## triclinic FeRu$_{2}$(CO)$_{6}$Cl$_{6}$·8H$_{2}$O [P$\bar{1}$]
r²SCAN+U+rVV10 results
3d orbital population per Fe atom (occupied states): 6.2
centroid of the occupied Fe 3d PDOS (E$_{VBM}$ = 0): -3.01 eV
4d orbital population per Ru atom (occupied states): 6.8
centroid of the occupied Ru 4d PDOS (E$_{VBM}$ = 0): -4.40 eV
1s orbital population per H atom (occupied states): 0.4
centroid of the occupied H 1s PDOS (E$_{VBM}$ = 0): -8.70 eV

## monoclinic Mn(VO)$_{2}$(PO$_{4}$)$_{2}$ [P2$_{1}$/c]
r²SCAN+U results
3d orbital population per Mn atom (occupied states): 5.1
centroid of the occupied Mn 3d PDOS (E$_{VBM}$ = 0): -2.57 eV
3d orbital population per V atom (occupied states): 3.0
centroid of the occupied V 3d PDOS (E$_{VBM}$ = 0): -3.48 eV
3p orbital population per P atom (occupied states): 1.0
centroid of the occupied P 3p PDOS (E$_{VBM}$ = 0): -6.44 eV